Computed values

formula	symmetry	system	method	remark	frequency of the lowest Γ-point optical mode (negative values denote imaginary frequencies) [1/cm]
Nb<sub>3</sub>WC<sub>2</sub>N<sub>2</sub>	P3m1	-	SevenNet-l3i5 (machine-learned potential)	-	89.93
Al<sub>2</sub>CdC	P6<sub>3</sub>/mmc	-	PBEsol	-	25.92
PbMgSe<sub>2</sub>	I-42d	-	PET-OMAD-S (machine-learned potential)	-	26.97
C26H26S2	P-1	at 2 GPa	rVV10	doubtful: the cell isn't fully relaxed	69.19
CAtN	R3m	-	LDA	-	173.7
ordered FeAl<sub>1.5</sub>Ga<sub>0.5</sub>	C2	-	PET-OMat-S (machine-learned potential)	-	106.5
Al2ZnSnN4	Pm	-	PBEsol	-	109.4
Pb<sub>2</sub>In<sub>4</sub>AgLiSr<sub>2</sub>	Amm2	-	PET-OMat-S (machine-learned potential)	-	27.90
Ni<sub>3</sub>BaO<sub>4</sub>	Cmmm	-	PET-OMat-S (machine-learned potential)	not the ground state	113.3
BiIn<sub>3</sub>Pd<sub>2</sub>	Fmm2	-	PBEsol	-	69.06
BiLaPb<sub>2</sub>O<sub>6</sub>	C2/m	-	PBEsol	-	-35.79
MgNaSbCl<sub>6</sub>	P312	-	MACE-MPA-0+D3(BJ) (machine-learned potential)	-	44.14